formula, space group, method, dNN(Ta–N) [angstrom], dNN(Ta–Ga) [angstrom]
Ta2GaN, P63/mmc, DFT (r2SCAN), 2.20, 2.79